Crystal & Space group & Case & Functional & Remark & Result \\
\hline
Ni9Al2Ge & P-3m1 & - & WC & doubtful & density of states within about 0.4 eV of the Fermi energy 0.819 states/eV per atom \\
RuIrO4 & P-421m & +1.5% biaxial strain in the (110) plane & BLYP & - & density of states within about 0.4 eV of the Fermi energy 0.497 states/eV per atom \\
Ni$_3$Pt$_2$Co$_4$Fe$_5$ & P4mm & +3% uniaxial strain along [001], other dimensions held & PBE & - & density of states within about 0.4 eV of the Fermi energy 1.017 states/eV per atom; near-E$_F$ spin polarization -60.05 %; largest atomic spin magnetic moment 2.858 Bohr magnetons; axial stress under uniaxial loading (tensile positive) 6.246 GPa \\
Pd$_3$Co$_2$Si$_{10}$ & I4/mmm & - & PBE & - & density of states within about 0.4 eV of the Fermi energy 0.264 states/eV per atom \\
W$_3$NbS$_2$Se$_6$ & P3m1 & +3.6% biaxial strain in the (0001) plane & GFN1-xTB (tight binding) & - & density of states within about 0.4 eV of the Fermi energy 0.319 states/eV per atom; E$_{strain}$ 25.48 meV per atom; mean in-plane stress σ$_∥$ (positive = tensile) 5.950 GPa \\
Al$_{10}$CoTi$_5$ & P4mm & - & r2SCAN & - & density of states within about 0.4 eV of the Fermi energy 0.505 states/eV per atom \\
VNb$_3$O$_8$ & Cmmm & -3% uniaxial strain along [010], other dimensions held & r2SCAN & not the ground state & density of states within about 0.4 eV of the Fermi energy 0.286 states/eV per atom; near-E$_F$ spin polarization 60.28 %; E$_{strain}$ 16.27 meV per atom; axial stress under uniaxial loading (tensile positive) -15.73 GPa \\
Co2NiRuSi8 & Pmm2 & - & PBEsol & - & density of states within about 0.4 eV of the Fermi energy 0.369 states/eV per atom \\
In2Ga3AuAs6 & P3m1 & - & LDA & - & density of states within about 0.4 eV of the Fermi energy 0.257 states/eV per atom \\
Ti$_5$TlS$_8$ & C2/m & +1.2% biaxial strain in the (001) plane & optB88-vdW & - & density of states within about 0.4 eV of the Fermi energy 0.666 states/eV per atom \\
Sr3NbRu2O9 & Cmmm & -2% biaxial strain in the (001) plane & revPBE & - & density of states within about 0.4 eV of the Fermi energy 0.349 states/eV per atom; near-E$_F$ spin polarization -42.98 %; largest atomic spin magnetic moment 1.069 Bohr magnetons \\
MoW$_3$S$_2$Te$_6$ & Pm & -3.6% uniaxial strain along [100] & LDA & - & density of states within about 0.4 eV of the Fermi energy 0.265 states/eV per atom \\
Ni$_3$Pt$_5$Ge$_2$Si$_6$ & Pm & +2.25% uniaxial strain along [100] & AM05 & - & density of states within about 0.4 eV of the Fermi energy 0.311 states/eV per atom \\
AlB5As6 & Amm2 & at 1 GPa & LDA & doubtful & density of states within about 0.4 eV of the Fermi energy 0.081 states/eV per atom \\
Ge$_2$SbAlTe$_5$ & P3m1 & P3m1 order with 40% unlike pairs & LDA & - & density of states within about 0.4 eV of the Fermi energy 0.201 states/eV per atom \\
Mn$_5$Si$_3$ & P6$_3$/mcm & +2% uniaxial strain along [11-20] & PBEsol & - & density of states within about 0.4 eV of the Fermi energy 1.181 states/eV per atom; E$_{strain}$ 4.881 meV per atom; axial stress under uniaxial loading (tensile positive) 7.384 GPa \\
Bi2Se & P-3m1 & +2.4% biaxial strain in the (10-10) plane & PW91 & - & density of states within about 0.4 eV of the Fermi energy 0.418 states/eV per atom \\
Ta$_3$CN$_2$ & Imm2 & +3% biaxial strain in the (001) plane, other dimensions held & PBEsol & - & density of states within about 0.4 eV of the Fermi energy 0.235 states/eV per atom; E$_{strain}$ 45.14 meV per atom; mean in-plane stress σ$_∥$ (positive = tensile) 19.71 GPa \\
PdCo$_3$ & P$\bar{3}$m1 & +3% uniaxial strain along [0001], other dimensions held & PBEsol & - & density of states within about 0.4 eV of the Fermi energy 1.070 states/eV per atom; near-E$_F$ spin polarization -61.42 %; largest atomic spin magnetic moment 1.935 Bohr magnetons; E$_{strain}$ 12.01 meV per atom; axial stress under uniaxial loading (tensile positive) 10.62 GPa \\
Nb2TiWO8 & Cm, No. 8 & - & PBE & - & density of states within about 0.4 eV of the Fermi energy 0.349 states/eV per atom \\
Au3Ag5Sn8 & Pm & - & PBEsol & - & density of states within about 0.4 eV of the Fermi energy 0.345 states/eV per atom \\
Sn2V4C3Ge3 & P3m1 & on the lattice of Sn2Si4C3Ge3 & rev-vdW-DF2 & - & density of states within about 0.4 eV of the Fermi energy 0.853 states/eV per atom; near-E$_F$ spin polarization 17.11 %; largest atomic spin magnetic moment 1.941 Bohr magnetons \\
Ga$_4$K$_4$SSe$_7$ & P3m1 & - & vdW-DF-cx & - & density of states within about 0.4 eV of the Fermi energy 0.923 states/eV per atom \\
Al$_8$Cu$_4$Lu & I4/mmm & - & MS2 & - & density of states within about 0.4 eV of the Fermi energy 0.252 states/eV per atom \\